Calculated properties

When Sc₆Cu₄AlIn (space group I4/mmm) is calculated with DFT-r2SCAN, the energy of mixing ΔE_mix (reference states: Sc₃Cu₂Al and Sc₃Cu₂In, both in space group P4/mmm) is 6.812 meV per atom.